Compound; Case; Theory; Remark; E_b(O) at constant q = -1 (vs. free O atom, E_b > 0 means bound) [eV]; E_bind (isolated O atom reference, E_F = E_VBM(Si), > 0 if bound) [eV]; O binding energy with respect to the isolated atom, Fermi energy at the centre of the Si band gap (positive if binding is favourable) [eV]; Binding energy E_b with respect to a free O atom (E_F at the Si CBM, E_b > 0 if bound) [eV]
Si dangling bond (backed by two N and one O) with added O near the interface of Si2N2O on Si(001); within non-crystalline Si₂N₂O, 3.4 Å from interface no. 2; HISS; "one site in one model; the site was built around H, so may be tight; a lower structure may be missing; the passivant also bonds to other atoms; not checked against measurements"; 8.11; 4.26; 5.66; 7.07